## A15 Mo3Sn [Pm-3n]
PBEsol+DMFT results
largest paramagnetic-state d-shell local moment at long times: 0.091 μ_B
largest instantaneous d-shell magnetic moment: 1.769 μ_B
quasiparticle mass enhancement 1/Z: 1.120

## CsBiS₂ [R3̄m]
PET-OMat-S (machine-learned potential) results
bulk elastic modulus: 37 GPa

## ZrSe [P6₃/mmc]
r2SCAN-L results
E_f: -1.35 eV atom⁻¹

## half-Heusler ErPtBi
DFT-PBEsol results
lowest zone-center optical phonon frequency (negative if imaginary): 109.1 cm-1

## HfZr₂B₆ [P6/mmm]
DFT-r2SCAN results
ab-plane electron-phonon resistivity at 300 K: 4.906 micro-ohm cm
c-axis resistivity due to electron-phonon scattering at 300 K: 5.914 micro-ohm cm
EPC constant λ: 0.130
conduction-electron mean free path at 300 K: 45.72 nm

## AlGa2PAs2 [I-4m2]
r2SCAN+D4 results
E_f: -0.52 eV atom⁻¹

## Li₅AgCu₄ [Cmmm]
DFT-r2SCAN results
cell parameter a: 3.738 Å
unit-cell parameter b: 19.66 Å
c-axis length: 3.737 Å
mass density: 4.799 g cm⁻³
avg. NN distance rNN: 2.576 Å

## SiGeCl₄ [Pmn2₁], +3% biaxial strain in the (100) plane, other dimensions held
rVV10 results
energy relative to the unstrained structure: 3.199 meV atom⁻¹
average in-plane stress (tensile positive): 0.539 GPa

## distrontium silicate [P2₁/m], at 4 GPa
DFT-PBEsol results
remark: without LO-TO splitting
highest phonon wavenumber at q = 0 (without LO–TO splitting): 928 cm-1

## Sr3SeTe2 [Immm]
DFT-PBEsol results
mean electronic dielectric constant ε∞: 5.979
n_avg (long-wavelength limit, mean over directions): 2.445

## NbRh₂Al [Fm3̄m]
DFT-PBEsol results
calculated VBM–CBM gap: 0.00 eV

## AuAg3 [Fmmm]
DFT-PBEsol results
average volume per atom: 16.7 Å³ per atom

## W₃MoSe₈ [P6̄m2], +2.4% biaxial strain in the (0001) plane
GFN1-xTB (tight binding) results
remark: doubtful: it relaxed to a cell whose proportions differ from the given one's by over 8%
lowest zone-center optical phonon frequency (negative if imaginary): 13.25 cm-1

## La₄Se₅S [Pm]
PET-MAD-S 1.6 (machine-learned potential) results
bulk elastic modulus: 53 GPa

## 1T-vanadium(IV) selenide, +1.6% biaxial strain in the (0001) plane
HSE06+D3(BJ) results
remark: without LO-TO splitting
highest phonon wavenumber at q = 0 (without LO–TO splitting): 344 cm-1

## NiCu2Al [P4/mmm]
DFT (LDA) results
N(E) within ~0.2 eV of EF: 0.453 states/eV per atom
⟨vF⟩: 5.510 10⁵ m/s
polycrystalline shear modulus in the Voigt-Reuss-Hill approximation: 70.91 GPa
Young's modulus E in the Hill approximation: 189.1 GPa
C11: 235.6 GPa
C12: 180.4 GPa

## LuCoH₆ [R3̄m], +1.5% biaxial strain in the (0001) plane
DFT-r2SCAN results
total (electronic + ionic) dielectric constant: 54.7

## BeHg3S4 [I-42m]
DFT-HSE06 results
remark: without LO-TO splitting
highest phonon wavenumber at q = 0 (without LO–TO splitting): 494 cm-1

## HfNi₂Ga [Fm3̄m], on the lattice of TiNi2Ga
DFT-r2SCAN results
N(E) within ~0.2 eV of EF: 0.634 states/eV per atom
⟨vF⟩: 3.671 10⁵ m/s
largest on-site spin moment: 0.000 μ_B
isotropically averaged Drude plasma energy: 4.494 eV
ρ × λ (directional average): 9.655 10⁻¹⁶ Ω m²

## Mg₃Cd₃Se₂Te₄ [P3m1], +1% biaxial strain in the (0001) plane, other dimensions held
MACE-MPA-0 (machine-learned potential) results
energy relative to the unstrained structure: 1.683 meV atom⁻¹
average in-plane stress (tensile positive): 0.793 GPa

## Rb₂SCl₆ [Fm3̄m], -0.5% uniaxial strain along [111]
DFT-PBEsol results
average volume per atom: 26.3 Å³ per atom

## WSTe [P3̄m1], on the lattice of HfSTe
SOGGA results
calculated VBM–CBM gap: 0.00 eV

## EuCuGe3 [I4mm]
DFT-r2SCAN results
magnetic moment per atom: 1.39 Bohr magnetons per atom

## In₂BP₃ [I4̄m2], -1% biaxial strain in the (001) plane
DFT-PBEsol results
calculated Eg (direct): 0.275 eV